Formula  Space group  Functional  Rms displacement along one axis at 298 K (Cd) [Å]  Rms displacement along one axis at 298 K (H) [Å]  Rms displacement along one axis at 298 K (S) [Å]  Rms displacement along one axis at 298 K (O) [Å]
CdSO4·H2O  P21/c, no. 14  DFT (r2SCAN)  0.111  0.164  0.097  0.126